Calculated properties

optB86b-vdW on r²SCAN geometries predicts that antimony diffusing by the vacancy mechanism in copper (Cu) in Fm-3m, #225 (on the Cu sublattice, in a pair with one Cu vacancy) (remark: not checked against measurements) has a migration energy for three-dimensional diffusion of 0.82 eV, a peak energy of the highest impurity–vacancy exchange step, measured from the most strongly bound impurity–vacancy pair of 0.46 eV and a vacancy–solute binding energy, positive for attraction of 0.41 eV.
RPBE on r²SCAN geometries gives K migration by the vacancy mechanism in HfB2 in P6/mmm (on Hf's site, paired with a vacancy of Hf) (remark: not checked against measurements; activation energies built on it missed their lab check) a migration energy in the (001) plane of 5.26 eV, an upper-bound activation energy for migration in three dimensions of 8.29 eV and a peak energy of the highest impurity–vacancy exchange step, measured from the most strongly bound impurity–vacancy pair of 1.95 eV.
PBEsol predicts that diffusion of the Al self-interstitial along the coincidence interface of RuAl(110) with O-terminated α-quartz SiO2(0001) (10:6 supercell match, relative rotation 0°, with the strain (1.1% and -1%) applied to SiO2) (remark: the same calculation in r2SCAN missed its lab check; an idealized interface; not relaxed in its magnetic state; the interface was relaxed in a higher electronic state) has a migration barrier along [001] of 1.89 eV and a migration barrier along [1-10] of 1.72 eV.
PBEsol on r²SCAN geometries predicts that Pt migration by the vacancy mechanism in Nb2N in P-31m (on Nb's site, paired with a vacancy of Nb) (remark: not checked against measurements; activation energies built on it missed their lab check) has a migration energy in the (001) plane of 3.06 eV, an upper-bound activation energy for migration in three dimensions of 3.14 eV and a peak energy of the highest impurity–vacancy exchange step, measured from the most strongly bound impurity–vacancy pair of 0.91 eV.
PBEsol on r²SCAN geometries gives Rh migration by the vacancy mechanism in TiN in Fm-3m (on Ti's site, paired with a vacancy of Ti) (remark: not checked against measurements; activation energies built on it missed their lab check) a migration energy for three-dimensional diffusion of 3.16 eV and a peak energy of the highest impurity–vacancy exchange step, measured from the most strongly bound impurity–vacancy pair of 1.56 eV.
HSE06 gives Pt migration by the interstitial mechanism in hexagonal La2O3 in P-3m1 (path: the lowest for long-range travel within one plane, charge 0) (remark: not checked against measurements) a migration energy of 1.05 eV.
r²SCAN predicts that Os_i migration in trinickel silicide (Ni3Si) in Pm-3m, #221 (remark: not checked against measurements; a lower path may be missing) has a migration energy in the (010) plane of 1.27 eV, a migration energy for three-dimensional diffusion of 1.46 eV and a transition-state solution energy of Os, highest saddle, vs. elemental bulk Os of 6.14 eV.
optB86b-vdW on r²SCAN geometries predicts that Cr migration by the interstitial mechanism in NiSi2 in Fm-3m (remark: not checked against measurements) has a migration energy for three-dimensional diffusion of 4.55 eV and a transition-state solution energy of Cr, highest saddle, vs. elemental bulk Cr of 4.52 eV.
RPBE gives diffusion of the pair of substitutional Cu and a vacancy on Si sites along the coincidence interface of tetragonal MoSi2(110) with Ti-terminated TiN(111) (4:9 supercell match, relative rotation 0.1°, with the strain (0.9% and 0.6%) applied to TiN) (remark: the same calculation in r2SCAN missed its lab check; an idealized interface) a migration barrier along [-111] of 1.66 eV, a migration energy in the plane, orthogonal to [-111] of 1.66 eV, a migration barrier along the easiest direction, referenced to bulk of 1.17 eV and a migration barrier in the easiest direction minus the bulk's, plus the segregation energy of 0.11 eV.
PBEsol predicts that diffusion of the interstitial N along the coincidence interface of Al-terminated θ-CuAl2(001) with Ta-terminated WC-type TaN(0001) (3:15 supercell match, relative rotation 15°, with the strain (0.1% and -3.7%) applied to TaN) (remark: the same calculation in r2SCAN missed its lab check; an idealized interface; some host atoms leave their sites in the lowest form) has a migration barrier along [010] of 1.76 eV, a migration barrier along [-100] of 1.76 eV, a migration barrier along the easiest direction, referenced to bulk of 0.21 eV and a migration barrier in the easiest direction minus the bulk's, plus the segregation energy of -0.26 eV.
RPBE on r²SCAN geometries gives Cr_i migration in titanium disilicide (TiSi2) in Fddd, #70 (lattice parameters a < b < c) (remark: not checked against measurements; a lower path may be missing) a migration energy along [1-10] of 0.49 eV, a migration energy for three-dimensional diffusion of 0.58 eV and a transition-state solution energy of Cr, highest saddle, vs. elemental bulk Cr of 3.17 eV.
optB86b-vdW on r²SCAN geometries predicts that silver diffusing by the vacancy mechanism in columbium carbide (NbC) in Fm-3m, #225 (on the C sublattice, in a pair with one C vacancy) (remark: not checked against measurements; activation energies built on it missed their lab check) has a migration energy for three-dimensional diffusion of 3.10 eV and a peak energy of the highest impurity–vacancy exchange step, measured from the most strongly bound impurity–vacancy pair of 2.96 eV.
PBEsol on r²SCAN geometries gives W migration by the vacancy mechanism in TiAl3 in I4/mmm (starting from W on Al's site and a vacancy of Al, whose lowest pair has W moved to Ti's site) (remark: not checked against measurements; a lower, disordered structure isn't counted; an upper bound; activation energies built on it missed their lab check) a migration energy in the (001) plane of 1.40 eV, an upper-bound activation energy for migration in three dimensions of 2.05 eV and a peak energy of the highest impurity–vacancy exchange step, measured from the most strongly bound impurity–vacancy pair of 1.29 eV.
r²SCAN gives Ru_i migration in anatase titanium(IV) oxide in I4_1/amd, #141 (path: the lowest for long-range travel, charge +4) (remark: not checked against measurements) a migration energy of 1.47 eV.
RPBE predicts that diffusion of the F interstitial or interstitialcy along the (10-12) twin boundary in WC-type TaN (remark: not checked against measurements; may depend on the cell's width) has a migration barrier along [10-1-1] of 3.48 eV, a migration barrier along the easiest direction, referenced to bulk of -1.73 eV and a migration barrier in the easiest direction minus the bulk's, plus the segregation energy of -4.90 eV.
DD-PBE0 gives diffusion of the pair of substitutional As and a vacancy on Si sites along the Σ19 (331)[1-10] symmetric tilt grain boundary in diamond-cubic Si (in the 0 charge state) (remark: not checked against measurements; its electronic state is unsure) a migration barrier along [1-10] of 1.68 eV, a migration barrier along the easiest direction, referenced to bulk of 0.58 eV and a migration barrier in the easiest direction minus the bulk's, plus the segregation energy of -0.40 eV.
PBEsol on r²SCAN geometries gives lanthanum diffusing by the vacancy mechanism in metallic silver (Ag) in Fm-3m, #225 (on the Ag sublattice, in a pair with one Ag vacancy) (remark: not checked against measurements) a migration energy for three-dimensional diffusion of 0.66 eV, a peak energy of the highest impurity–vacancy exchange step, measured from the most strongly bound impurity–vacancy pair of 0.12 eV and a vacancy–solute binding energy, positive for attraction of 0.36 eV.
r²SCAN gives diffusion of the interstitial F in bulk fluorite CoSi2 (remark: not checked against measurements; some host atoms leave their sites in the lowest form) an Em of 1.57 eV.
RPBE on r²SCAN geometries predicts that iridium diffusing by the vacancy mechanism in Ni2Al3 intermetallic in P-3m1, #164 (on the Al sublattice, in a pair with one Al vacancy) (remark: not checked against measurements; activation energies built on it missed their lab check) has a migration energy in the (001) plane of 1.40 eV, an upper-bound activation energy for migration in three dimensions of 1.64 eV and a peak energy of the highest impurity–vacancy exchange step, measured from the most strongly bound impurity–vacancy pair of 1.40 eV.
PBEsol gives diffusion of the W self-interstitial along the coincidence interface of tetragonal WSi2(110) with Ta-terminated WC-type TaN(0001) (4:9 supercell match, relative rotation 0.2°, with the strain (3.1% and 2.3%) applied to TaN) (remark: the same calculation in r2SCAN missed its lab check; an idealized interface; may depend on the cell's width; the defect's lowest form includes an antisite, and might come apart; a path might leave an antisite behind) a migration barrier along [-111] of 3.09 eV, a migration energy in the plane, orthogonal to [-111] of 3.09 eV, a migration barrier along the easiest direction, referenced to bulk of 1.51 eV and a migration barrier in the easiest direction minus the bulk's, plus the segregation energy of -3.03 eV.
r²SCAN predicts that Ir_i migration in dinickel silicide (Ni2Si) in Pnma, #62 (b is the shortest and c the longest lattice vector) (remark: not checked against measurements; the whole cell distorts, so it may depend on the cell's size) has a migration energy along [010] of 1.88 eV, a migration energy for three-dimensional diffusion of 2.02 eV and a transition-state solution energy of Ir, highest saddle, vs. elemental bulk Ir of 4.89 eV.
optB86b-vdW on r²SCAN geometries predicts that Fe_i migration in titanium(IV) carbide (TiC) in Fm-3m, #225 (remark: not checked against measurements) has a migration energy for three-dimensional diffusion of 0.66 eV and a transition-state solution energy of Fe, highest saddle, vs. elemental bulk Fe of 6.48 eV.
PBEsol on r²SCAN geometries predicts that aluminum diffusing by the vacancy mechanism in dipalladium silicide (Pd2Si) in P-62m, #189 (on the Pd sublattice, in a pair with one Pd vacancy) (remark: not checked against measurements; activation energies built on it missed their lab check) has a migration energy in the (001) plane of 1.26 eV, an upper-bound activation energy for migration in three dimensions of 1.67 eV and a peak energy of the highest impurity–vacancy exchange step, measured from the most strongly bound impurity–vacancy pair of 0.50 eV.
optB86b-vdW on r²SCAN geometries gives In migration by the interstitial mechanism in NbN in P-6m2 (remark: not checked against measurements) a migration energy for three-dimensional diffusion of 2.71 eV and a transition-state solution energy of In, highest saddle, vs. elemental bulk In of 16.64 eV.